crystal	theory	remark	zero-bias tunneling resistance [log₁₀ of Ω cm²]
chalcopyrite BeSnAs2	Kwant, on bands from HSE06 with spin-orbit coupling	or more, for an indirect gap, without phonons	5